Computed values

Q: What does B2GP-PLYP-D3(BJ)//ωB97X-D3(BJ) give for the reaction Si(OH)(g) + e⁻ → Si⁻(g) + OH(g) (remark: not checked against measurements)?
A: The thermochemical threshold energy at 0 K is 3.77 eV.

Q: What does B2GP-PLYP-D3(BJ)//ωB97X-D3(BJ) give for the reaction Cr(OH)(g) + e⁻ → Cr⁻(g) + OH(g) (remark: not checked against measurements)?
A: The thermochemical threshold energy at 0 K is 3.08 eV.

Task: estimate the ωB97M-V//ωB97X-D3(BJ) result for the gas-phase dissociative ionization e⁻ + ZrCl3(NSi2H6) → ZrCl2(NSi2H6)⁺ (rearranged) + Cl + 2 e⁻ (remark: not checked against measurements).
Answer: thermochemical threshold energy at 0 K 11.40 eV

Q: What does r2SCAN-D4//ωB97X-D3(BJ) give for the gas-phase dissociative ionization e⁻ + NHEt → CH2=NH + CH3⁺ + 2 e⁻ (parent molecule: ethylaminyl radical) (remark: not checked against measurements)?
A: The thermochemical threshold energy at 0 K is 11.09 eV.

Task: estimate the ωB97M-V//ωB97X-D3(BJ) result for dissociative electron ionisation of an isolated MoH₂Cl molecule giving neutral MoH₂, Cl⁺ and 2 outgoing electrons (remark: not checked against measurements).
Answer: thermochemical threshold energy at 0 K 16.96 eV

Task: estimate the r2SCAN-D4//ωB97X-D3(BJ) result for dissociative electron ionisation of an isolated SiCl₂(CO) molecule into SiCl₂⁺, neutral CO and 2 outgoing electrons (remark: not checked against measurements).
Answer: thermochemical threshold energy at 0 K 9.40 eV

Task: estimate the ωB97M-V//ωB97X-D3(BJ) result for dissociative electron ionisation of an isolated HfCl₃I molecule giving neutral HfCl₃, I⁺ and 2 outgoing electrons (remark: not checked against measurements; includes a large, rough spin-orbit shift).
Answer: thermochemical threshold energy at 0 K 13.92 eV

Task: estimate the ωB97M-V//ωB97X-D3(BJ) result for the gas-phase dissociative electron attachment e⁻ + IrO2H2 → IrO2H⁻ + H (remark: not checked against measurements).
Answer: thermochemical threshold energy at 0 K -0.17 eV

Q: What does r2SCAN-D4//ωB97X-D3(BJ) give for the gas-phase ion-pair formation e⁻ + ZrMeF3 → ZrMeF2⁺ + F⁻ + e⁻ (remark: not checked against measurements)?
A: The thermochemical threshold energy at 0 K is 10.76 eV.

Q: What does PBE0-D3(BJ)//ωB97X-D3(BJ) give for the dissociative attachment process e + SiH₂(NH₂) → H⁻ + SiH(NH₂) in the gas phase (remark: not checked against measurements)?
A: The thermochemical threshold energy at 0 K is 1.67 eV.

Task: estimate the PBE0-D3(BJ)//ωB97X-D3(BJ) result for the gas-phase dissociative ionization e⁻ + GaCl2(NH3) → GaCl(NH3) + Cl⁺ + 2 e⁻ (remark: not checked against measurements).
Answer: thermochemical threshold energy at 0 K 15.60 eV

Task: estimate the ωB97M-V//ωB97X-D3(BJ) result for the gas-phase dissociative ionization e⁻ + InMeI → InI⁺ + CH3 + 2 e⁻ (remark: not checked against measurements).
Answer: thermochemical threshold energy at 0 K 9.45 eV